Simulation summary

Calculations on HgIn2Se4 in P-42m with r2SCAN+rVV10 yield an energy of formation of -0.6 eV/atom.
With r²SCAN, we obtain for VNbLaBaO6 in P-42_1m an energy of formation of -3.2 eV/atom.
Calculations on AlGaAuCuTe4 in I-4 with HSE06 yield an energy of formation of -0.4 eV/atom.
With r²SCAN, we obtain for Ni3ErDyP3O in P4/nmm an energy of formation of -1.6 eV/atom.
Calculations on NbMgO3 in R-3 with r²SCAN yield an energy of formation of -2.8 eV/atom.
With r²SCAN, we obtain for Sc7Ni2MgON7H2 in Pmmm an energy of formation of -1.8 eV/atom.
With optB86b-vdW, we obtain for beta-As2Te3 in R-3m an energy of formation of 0.0 eV/atom. In experiments on As2Te3 (C2/m), the formation enthalpy is -37.656 kJ/mol (298.15 K).
Calculations on PdRhMgSb in P4/nmm with r²SCAN yield an energy of formation of -0.5 eV/atom.
With r²SCAN, we obtain for Ba4Si4C3 in P2_1 an energy of formation of -0.2 eV/atom.
Calculations on Pb2LuTaO6 (lead lutetium tantalate) in R3 with r²SCAN yield an energy of formation of -2.6 eV/atom.
Calculations on Ga3LaCa2O8 in Pmc2_1 with HSE06 yield an energy of formation of -2.6 eV/atom.
With r2SCAN+U, we obtain for V2TaLuO6 in R3 an energy of formation of -3.0 eV/atom.
With r2SCAN+rVV10, we obtain for SnZnCs2Te4 in C2/c an energy of formation of -0.8 eV/atom.
Calculations on TiHfZn2N4 in Pmn2_1 with HSE06 yield an energy of formation of -1.0 eV/atom.
Calculations on PbCsSb in P3m1 with r²SCAN yield an energy of formation of -0.5 eV/atom.
With r²SCAN, we obtain for Sn4PtCo in P4/mmm an energy of formation of -0.2 eV/atom.